DFT results

Formula  Space group  Functional  Result
Ba-Sr-Ca compound Ba3SrCa4  Pmn21, orthorhombic  r2SCAN meta-GGA  site-resolved magnetic moment (Sr) -0.04 μB
Sc6PtBi2  P-62m  r2SCAN meta-GGA  site-resolved magnetic moment (Pt) 0.12 μB; site-resolved magnetic moment (Bi) -0.04 μB
plutonium bromide (PuBr3)  C2/m, monoclinic  r2SCAN+rVV10  site-resolved magnetic moment (Pu) 4.80 μB
Ti-Co-Pt compound Ti3CoPt2  P4/mmm, tetragonal  r2SCAN meta-GGA  site-resolved magnetic moment (Co) 1.44 μB
La-Y-Nb compound LaYNb  P4/nmm, tetragonal  r2SCAN meta-GGA  site-resolved magnetic moment (Y) 0.20 μB
C13H14BrCuN3O6  P-1  r2SCAN+rVV10  site-resolved magnetic moment (Cu) 0.65 μB
Ni3Pt4Zn  I4/mmm  r2SCAN meta-GGA  site-resolved magnetic moment (Pt) 0.29 μB
Ce-Au-Cd compound CeAuCd  P-62m, hexagonal  r2SCAN meta-GGA  site-resolved magnetic moment (Ce) 1.05 μB